Task: estimate the HSE06 on r2SCAN geometries result for a Zn atom (bonded to 4 O; 3.94 Å from the defect) at interstitial H (charge +1; as a hydroxyl; nearest metals Zn at 2.2 Å, Ga at 2.4 Å, In at 2.7 Å, Ga at 2.8 Å and In at 2.9 Å) in InGaZnO4 in the amorphous phase (remark: such values missed their lab check; a learned potential made the glass).
Answer: ⁶⁷Zn NQCC (C_Q) -13.9 MHz